Calculated properties

Formula	Space group	Theory	Remark	Result
CoLaBaO₄	I4mm, tetragonal	DFT (r2SCAN)	-	calculated minimum direct band gap 0.92 eV
Rh₄EuBH₂	Cmmm, orthorhombic	DFT (r2SCAN)	-	cell volume per atom 12 Å³/atom
Rb₃Se₂O₈	C2/m, monoclinic	DFT (r2SCAN)	-	ρ 3.84 g/cc; energy relative to the most stable decomposition products 76 meV/atom; cohesive energy (E_coh) 3.58 eV per atom
PdK₂H₄	I4/mmm, tetragonal	DD-RSH-CAM with spin-orbit coupling	-	calculated band-gap energy 6.0 eV
PaCsI₆	I4₁, tetragonal	DFT (PBE)	-	formation energy from the elements -1.1 eV per atom
GaRhSc	Pnma, orthorhombic	DFT (r2SCAN)	-	formation energy from the elements -0.9 eV per atom
Sr2TlBi5	I4/mmm	DFT (r2SCAN)	-	ρ 8.61 g/cc; energy relative to the most stable decomposition products 161 meV/atom; cohesive energy (E_coh) 2.51 eV per atom; DOS at the Fermi level 0.47 per eV per atom
AlSmCaO₄	I4mm, tetragonal	hybrid DFT (HSE06)	4f levels left out	calculated band-gap energy 4.9 eV
Tl₂Cd₂Ba	I4/mmm, tetragonal	DFT (r2SCAN)	-	total magnetic moment per atom 0.0 μB per atom
ThNi3Pd2	Cmmm	DFT (r2SCAN)	-	total magnetic moment per atom 0.2 μB per atom
ThNF	P4/nmm	DFT (r2SCAN)	-	cell volume per atom 16 Å³/atom
Fe₃RbO₆	P6₃/m, hexagonal	r2SCAN+U	the magnetic order is undecided	total magnetic moment per atom 0.3 μB per atom